Simulation summary

| formula | space group | system | theory | result |
|---|---|---|---|---|
| ZrTi2GeO8 | I-4 | on the lattice of Hf2ZrGeO8 | AM05 | computed smallest direct gap 2.190 eV |
| monoclinic Hg₃CdSSe₃ | #6 | - | HSE06 | computed band gap 0.33 eV |